Calculated properties

Ir2AlGaTe8 (P2/m, No. 10)
functional: r2SCAN+D4
V/N: 25.4 Å3/atom

InAg47S24 (Amm2, No. 38)
functional: r2SCANh
V/N: 20.6 Å3/atom

InAuHf (F-43m, No. 216)
functional: PBEsol
V/N: 21.8 Å3/atom

TmLaSe3 (Cmcm, No. 63)
functional: r2SCAN+rVV10
V/N: 26.7 Å3/atom

Sc4As3Se (P-6m2, No. 187)
functional: PBEsol
V/N: 20.1 Å3/atom

Si39P2Se40S39 (P1)
functional: vdW-DF3-opt2
V/N: 24.4 Å3/atom

Be6NaBr13 (R-3, No. 148)
functional: r2SCAN+rVV10
V/N: 26.3 Å3/atom

BiAlNb6 (P4/mmm, No. 123)
functional: PBEsol
V/N: 19.1 Å3/atom